Calculated properties

clean W(110), surface W atom (bonded to 10 W, and to O of the adsorbate; 0.1 Å above the adsorbate-free surface's top heavy atom) beside intact adsorbed BuOH, adsorbed at an areal density of 0.88/nm² by r2SCAN ΔSCF on r2SCAN+rVV10 geometries (remark: its lab check passed, but had no case like this) -> tungsten 4f7/2 electron binding energy below the Fermi level after calibration against a single experimental peak 31.43 eV, binding energy offset of the tungsten 4f7/2 photoemission peak from the substrate's own peak 0.04 eV, initial-state contribution to the substrate-referenced tungsten 4f7/2 binding-energy shift 0.20 eV, final-state contribution to the W 4f7/2 core-level shift relative to the substrate peak -0.16 eV